We ran hybrid DFT (HSE06) on the (010) facet of Ag3Cd2BiO6 (space group C2/m, No. 12) (5.1 Å slab) (remark: doubtful: this k-mesh is coarse for a metal) and found that its CBM depth below vacuum is 4.43 eV. When neutral interstitial hydrogen in CsRbHgF6 (space group P3m1, No. 156) (27 atoms/cell) is calculated with DFT (r2SCAN), the largest displacement of a host atom is 0.702 Å. When a neutral vacancy on the mercury sublattice in HgP2 (space group P-3m1, No. 164) (27 atoms/cell) is calculated with rVV10, the density of states within about 0.4 eV of the Fermi energy is 0.041 states/eV per atom. We ran DFT (r2SCAN) on a neutral Ag-on-Au antisite (13-fold site) in Au4Ag3Al (space group P4/mmm) (32-atom cell, from the pure elements) and found that its formation enthalpy is 0.33 eV. We ran evGW0@r2SCAN on Zr3TiS8 (space group R-3m, No. 166) and found that its calculated minimum direct band gap is 1.750 eV. When the (11-20) surface of YSeF (space group P63/mmc) (5.9 Å film) is calculated with DFT (r2SCAN), the surface formation energy is 0.89 J m⁻². When the (110) facet of MnPtCuAl (space group F-43m, No. 216) (4.2 Å slab) is calculated with DFT (r2SCAN), the magnetic moment per atom is 1.12 μB per atom. When Ag5RhCo6Al4 (space group Fmm2) is calculated with PET-OMat-S (machine-learned potential), the mean atomic volume is 14.0 Å3/atom. We ran hybrid DFT (HSE06) on the (110) facet of CsAuC2 (space group P4/mmm, No. 123) (6.7 Å slab) and found that its calculated E_g is 3.02 eV. When vanadium on the titanium site (site 1 of 3) in Ti5Sn2 (space group C2/m, No. 12) (1/20 substitution) is calculated with r2SCAN+D3(BJ), the density of states within about 0.4 eV of the Fermi energy is 0.804 states/eV per atom, the spin polarization ratio near the Fermi energy is 2.87 %, the net spin magnetization integrated over the cell is 1.21 μB and the largest on-site spin moment is 2.176 μB. We ran r2SCAN+D3(BJ) on TiSTe (space group P2/m, No. 10) and found that its length of lattice vector a is 6.207 Å, its lattice parameter b is 3.483 Å, its lattice parameter c is 6.462 Å, its density is 4.957 g cm⁻³, its mean nearest-neighbour distance is 2.532 Å and its conventional unit-cell parameter β is 95.58 °. We ran rVV10 on Ni5AlSe2 (space group I4/mmm, No. 139) and found that its softest optical mode frequency at q = 0 (negative if unstable) is 83.34 cm^-1.